First-principles data

* rock-salt InAs (space group Fm-3m): GGA-PBE density of electronic states g(E) within roughly 0.2 eV on either side of the Fermi level 0.564 states/eV per atom, average band velocity magnitude at EF 8.398 10⁵ m/s
* In2HfMnSi2 (indium hafnium manganese silicide) (space group P-3m1): GGA-PBE density of electronic states g(E) within roughly 0.2 eV on either side of the Fermi level 0.662 states/eV per atom, degree of spin polarisation around EF -30.77 %, largest local magnetic moment (spin contribution) 3.379 μB
* VAl3O6 (vanadium aluminum oxide) (space group R3), (0001) biaxial strain, ε = -2%: PET-OMat-S+D3(BJ) (machine-learned potential) E_strain 11.67 meV atom⁻¹, average in-plane normal stress (+ tensile, − compressive) -10.60 GPa
* Ru2CSi (space group P2_1): GGA-PBE (remark: doubtful: it includes the strain energy of another functional's geometry) formation enthalpy 0.16 eV atom⁻¹
* HfTiN2 (space group P-6m2): SevenNet-l3i5 (machine-learned potential) bulk modulus B 277 GPa
* Sb2Te3, two-dimensional structure, uniaxial strain εyy = +4%, y in-plane and ⊥ shortest lattice vector: r²SCAN+D4 ionization potential 4.88 eV
* Cs2Ni3MnF12 (space group R-3m): r²SCAN magnetization M 0.50 μB/atom
* Li2ZrMoO6 (space group R3): MACE-MPA-0 (machine-learned potential) lowest zone-center optical phonon frequency (negative if imaginary) 133.3 cm-1
* RhSr2O2S2 (space group I4/mmm): GGA-PBEsol degree of spin polarisation around EF -46.86 %, largest local magnetic moment (spin contribution) 0.518 μB
* Ti-Ta-Nb-Ru compound TiTaNb2Ru4 (space group Amm2), at a pressure of 4 GPa: GGA-PBEsol density of electronic states g(E) within roughly 0.2 eV on either side of the Fermi level 0.915 states/eV per atom
* CaAl2Si2 (calcium aluminum silicide) (space group P-3m1), +3% (0001) biaxial strain, out-of-plane dimension fixed: GGA-PBEsol lowest zone-center optical phonon frequency (negative if imaginary) 105.8 cm-1
* Ni-Co-Pd compound NiCo5Pd2 (space group P3m1), (0001) biaxial strain, ε = +3%: EAM (force field) E_strain 18.79 meV atom⁻¹, average in-plane normal stress (+ tensile, − compressive) 7.697 GPa
* β-Li3PO4, uniaxial strain ε = +2.4% along [001]: GGA-PBEsol hole effective mass mh* harmonically averaged over directions 3.398 m0
* Ir-Au-Ga-Sn compound Ir2Au2Ga3Sn3 (space group Pm): revPBE calculated energy band gap 0.00 eV
* CaMg2As2 (space group P-3m1), +1.6% biaxial strain in the (0001) plane, other dimensions held: GGA-PBEsol average nearest-neighbor distance 2.756 Å, d_min(As–first shell) 2.675 Å, longest As–neighbour distance in the first coordination sphere 3.083 Å
* SrPbZr2O6 (strontium lead zirconium oxide) (space group Pmm2), +1.6% (010) biaxial strain, out-of-plane dimension fixed: GGA-PBE average nearest-neighbor distance 2.159 Å, d_min(O–first shell) 1.978 Å, longest O–neighbour distance in the first coordination sphere 2.144 Å